Computed values

According to HSE06 at r2SCAN's lattice, the O self-interstitial in sapphire (Al2O3) (charge state -2, C2 symmetry) has a mean bond length d_O–Al from the defect O to its 3 nearest Al atoms (80-atom host supercell, 1×1×1 k-mesh) of 1.874 Å. According to r2SCAN+rVV10, a gain peak (mostly the rock of CH3 bonded to N; the 3rd highest in wavenumber of 3 such) in the infrared difference spectrum (after less before, reacting groups only, field normal to the surface, 20 cm-1 line width) of the step Hf(NEtMe)4 → Hf(NEtMe)3* + NEtMe* on bare α-quartz SiO2(0001), closed by siloxane bridges (1.4 nm² cell) (remark: not checked against measurements; the product may have lower forms) has a per-cell gain in infrared absorption intensity, given as that of one equally tall line of 3.4 km/mol. According to HSE06-D3(BJ)//r2SCAN+rVV10, the reaction O-H* + O-GaMe2* → (O)2GaMe* + CH4 (later ligand exchange; following O-H* + GaMe3 → O-GaMe2* + CH4; the grafted Ga is bonded to two O of the surface) on OH-terminated amorphous InGaZnO4 (6.9 OH/nm²) (surface cell area 1.16 nm²) (remark: not checked against measurements; one patch of a glass that a learned potential made; other bonds change too) has a reaction energy including product desorption of 0.61 eV, an energy of reaction to the adsorbed products (desorption not included) of 0.42 eV and a ΔE_des of the gaseous product of 0.19 eV. At the RPBE//r2SCAN+rVV10 level, the reaction HF(g) → F(surface) + 1/2 H2(g) on initially unpassivated ruthenium (0001) surface with fluorine adsorbed to an areal density of 11.9 atoms/nm² (surface unit cell of 0.76 nm²) (remark: r2SCAN+rVV10 missed its lab check) shows a mean ΔE_rxn from zero up to this coverage of 0.16 eV.